DFT results

A bromine atom occupying a nitrogen lattice site in molybdenum mononitride (MoN) (P3m1) (substitution level 1/18) was studied in PBEsol, where its substitution energy equals 6.22 eV.
A nickel atom occupying an aluminum lattice site (5-fold site) in Ca2MgZn4Al3 (C222) (substitution level 1/9) was studied in LDA (remark: doubtful: it includes the strain energy of another functional's geometry), where its substitution energy equals 0.57 eV.